{"formula": "ordered ZnSn0.5Si0.5O3", "sg": "No. 146", "xc": "rigid-ion Morse (force field)", "bulk modulus K [GPa]": 218}